Q: What does DFT-HSE06 give for defect chalcopyrite Al₂Se₄Zn (remark: doubtful: it includes the strain energy of another functional's geometry)?
A: The ΔE relative to P4̄2m is -10.64 meV atom⁻¹.

Task: estimate the DFT-HSE06 result for Al₂Te₄Zn in Fd3̄m (remark: doubtful: it includes the strain energy of another functional's geometry).
Answer: ΔE relative to P4̄2m 68.26 meV atom⁻¹